Calculated properties

- hexagonal dimagnesium silicide in P-62m, neutral Si self-interstitial, 54-atom cell, Mg-rich: MS-PBEl (remark: doubtful: it includes the strain energy of another functional's geometry) formation enthalpy -0.31 eV
- ilmenite-type calcium metastannate, Sc substituting for Sn, 12.5% Sc: DFT-LDA cell spin magnetic moment 1 μ_B, highest spin magnetic moment among all atomic sites 0.167 μ_B